First-principles data

At the PBEsol ΔSCF on r2SCAN geometries level, the (Ca_{Hf} + Ta_{Hf}) complex in monoclinic HfO2 (charge -1, atom: O with 1 Ta at 1.96 Å, 1 Hf at 2.01 Å and 1 Ca at 2.21 Å, 2.0 Å from the defect) (remark: such values missed their lab check) shows an O 1s core-level shift relative to the same site in the perfect crystal of -0.28 eV and an O 1s core-level binding energy shift relative to the average over O sites in the perfect crystal of -0.52 eV.
According to hybrid DFT (HSE06), a Co_{Ti} center in anatase (TiO2) (net spin 2 μB at charge +1 and 1 μB at charge 0) (remark: the same atoms are lower as another defect; such energies were too low in their lab check) has a vertical transition energy for radiative electron capture, initial charge state +1 of 1.68 eV.
At the DFT (r2SCAN) level, cubic ZrN (space group Fm-3m, No. 225) (in uniaxial strain normal to (110), lateral lattice held) (remark: not checked against measurements; approximate; only a few wavevectors were tested) shows a σ_true at first loss of stability (by phonon softening) of 42.1 GPa and a nominal tensile strain at the onset of instability of 15.2 %.
According to r2SCAN+rVV10, one Kr atom in GeSe2 (amorphous) (at one cell's bottleneck, centred 2.23 Å from the nearest atom of the undisturbed glass, closest contact Kr to Se 3.14 Å) (remark: a learned potential made the glass) has a jump length across the barrier of 3.3 Å, a maximum net host-atom displacement Δr_max for the jump of 1.5 Å, a migration energy E_m for that individual jump from its shallower side, computed with coarser settings of 0.11 eV and an E_m of that single hop from its lower-energy site (coarser settings) of 0.47 eV.
According to DFT (PBEsol), the band of the antisymmetric C-H stretch of CH3 bonded to N (2 modes per cell) at the reacting site after the step SiMe3(NMe2) → SiMe3* + NMe2* on pristine Ge(100) in the p(2×2) asymmetric-dimer structure (1.3 nm² cell) (remark: not checked against measurements; the product may have lower forms; rough, from few k-points) has an absolute IR intensity A per cell (E ∥ surface, both directions summed) of 37 km/mol.
At the DFT (LDA) level, Pca2₁ HfO2 with Ca on 3.12% and Nb on 6.25% of the cation sites (stress-free, one quasi-random Hf29Nb2CaO64 cell, uniform polarization reversal with the polar and spacer layers swapping roles) (remark: the same calculation in r2SCAN+rVV10 missed its lab check; another path to the same state is lower; real films switch at far lower fields) shows an intrinsic switching field from the maximum slope of the energy path, forward of 18.9 MV/cm and a theoretical intrinsic coercivity from the steepest slope of the polarization-reversal path, backward of 18.6 MV/cm.
According to r2SCAN+rVV10, an NbOI2-type monolayer of NbOFCl (F above, Cl below) (lowest form kept from a search in a 1×1 cell, on the polar form's lattice, space group P2) (remark: not checked against measurements; only roughly relaxed, and may have returned to the polar or another known form) has an energy change on going from the polar form to this one of 1 meV per 8-atom cell, a size of the electrostatic potential jump across it of 0.98 V and a distance between the top and bottom atomic planes of 3.51 Å.
At the optB88-vdW//rev-vdW-DF2 level, C2H5 on Rh(100) (remark: the same calculation in rev-vdW-DF2 missed its lab check) shows a formation energy ΔE_f with respect to gaseous CH4 and H2 of 0.85 eV.
At the PBEsol ΔSCF on r2SCAN+rVV10 geometries level, a Si atom (in SiH3; bonded to 3 H, and to N of the surface) of reacted SiH3Cl (split into SiH3 (on N and Ti) and Cl (on Ti)) on TiN(100) (clean surface) (coverage 0.86 per nm²) (remark: not checked against measurements; other products may be lower) shows a Si 2p3/2 CLS (reference: Si bonded to 3 H and Cl in SiH3Cl gas, WF of the adsorbate-free surface added) of -3.59 eV.
At the PW6B95-D3(BJ)//ωB97X-D3(BJ) level, the gas-phase reaction MoH2Cp2 + Si(OCH3)(OSiH3)3 → MoH(OSi(OSiH3)3)Cp2 + CH4 (second reactant: a molecular model of a methoxy group; surface modeled: silica) (remark: not checked against measurements) shows a relative enthalpy ΔH of the singlet TS in step 2 of 2 at 298 K (separated reactants as zero) of 65.1 kJ mol⁻¹.
At the HISS + transition-state theory with a kT/h prefactor level, a regular Si-O bond near the interface of Si4O5N2 on Si(001) (1.4 Å into the amorphous Si4O5N2 from interface 1, total charge 0, reaction: among the atoms of Si-O + H2, a step that breaks H-H and forms Si-H and O-H) (remark: one path at one site in one model; a more direct path may be much lower; the products have a lower arrangement; not checked against measurements) shows a log10 of the ZPE-corrected reverse rate constant in s⁻¹ at 125 °C of -2.5 and a log10 of the ZPE-corrected reverse rate constant in s⁻¹ at 400 °C of 4.1.
According to DFT (r2SCAN), a N_{i} center in cubic Sc2O3 has a closest nitrogen–oxygen distance, charge state +3 of 1.30 Å and a closest nitrogen–oxygen distance, charge state +2 of 1.36 Å.